transition-state theory on r2SCAN+rVV10 predicts that one Ne atom in a-MgAl2O4 (at one cell's bottleneck, in a ring of 4 Al, 1 Mg and 5 O atoms, centred 1.38 Å from the nearest atom of the undisturbed glass, closest contact Ne to O 2.18 Å) (remark: not checked against measurements; a learned potential made the glass; bonds of the glass change; uncertain by an order of magnitude or more; a real film may be far more permeable) has a log10 permeability coefficient (mol m⁻¹ s⁻¹ Pa⁻¹) for that cell at 25 °C, dilute gas of -59.1, a log10 permeability coefficient (mol m⁻¹ s⁻¹ Pa⁻¹) for that cell at 200 °C, dilute gas of -42.5 and a log10 permeability coefficient (mol m⁻¹ s⁻¹ Pa⁻¹) for that cell at 400 °C, dilute gas of -34.1.
LAK on r2SCAN geometries gives an In atom (bonded to 5 O; 2.14 Å from the defect) at an O vacancy (charge +2; the missing O was bonded to 2 In, 1 Ga and 1 Zn; nearest metals In at 2.1 Å, Ga at 2.4 Å, In at 2.7 Å, Zn at 2.7 Å and In at 3.5 Å) in amorphous In-Ga-Zn oxide (In:Ga:Zn = 2:1:1) (remark: such values missed their lab check, which had only other elements; a learned potential made the glass) a ¹¹⁵In quadrupolar coupling constant C_Q of 139 MHz.
rev-vdW-DF2 gives the band of the Si-O stretch of O bonded to Hf and Si (mixed with the Hf-O stretch of O bonded to Hf and Si; one mode per cell) at the reacting site before the step O-HfCl3* + glycol → O-HfCl2(OCH2CH2OH)* + HCl (earlier: HfCl4 binds at O-H and loses Cl as HCl) on hydroxylated α-cristobalite SiO2(101) (single silanols, 4.9 OH/nm²) (slab model with a cell area of 1.6 nm²) a d_avg of the bonds involved in the stretching mode of 1.631 angstrom.
DFT-HSE06 gives Ga_As near the Al2O3/As-terminated GaAs(001) interface (6.5 Å into the GaAs from interface 2, the lower As-terminated (001) face of GaAs against Al2O3, at a site bonded to 4 Ga) (remark: one site in one model; this method missed its lab check) an Et − Ev (-1/-2), GaAs of 0.80 eV, a (-1/-2) charge transition level below the CBM of GaAs of 0.45 eV, a trap energy ET − EV for the -1/-2 transition, with respect to the a-Al2O3 valence band of 4.48 eV and a trap depth below the conduction band of amorphous Al2O3, -1/-2 transition of 0.96 eV.